Within DFT (PBEsol), ZnRu2Cr (Fm-3m) (at p = 10 GPa) is found to have an atomic volume of 12.3 Å³ per atom.